[r2SCAN ΔSCF on r2SCAN+rVV10 geometries] α-cristobalite SiO2(101) with 4.9 single silanols per nm², O atom (in C6H18N3O3Sn; bonded to H and O; donating an H bond to O) of the adsorbed product of the step O-Sn(NMe2)3* + O3 → O-Sn(NMe2)2(NMeCH2-OOOH)* (earlier: Sn(NMe2)4 binds at O-H and loses NMe2 as HNMe2), coverage 0.61 per nm² (remark: its lab check passed, but had no case like this; the product may have lower forms; less sure, as electrons probably drifted into a level that the hole pulls down): core-level O 1s binding energy (from the vacuum level of the adsorbate-free surface, calibrated to one measured line) = 539.37 eV, core-level O 1s binding-energy shift (relative to the substrate's own line) = 1.40 eV, final-state (screening) part of the O 1s shift (relative to the substrate's own line) = -0.18 eV
[PBEsol ΔSCF on r2SCAN+rVV10 geometries] amorphous HfO2 with 6.7 OH per nm², surface O atom (bonded to H and Hf; accepting an H bond from O, donating an H bond to O; 1.5 Å below the surface's top heavy atom; one of 2 alike) (remark: its lab check passed, but had no case like this; one small patch, and a learned potential made the glass): core-level O 1s binding energy (from the vacuum level, calibrated to one measured line) = 535.23 eV, core-level O 1s binding-energy shift (relative to the substrate's own line) = 0.72 eV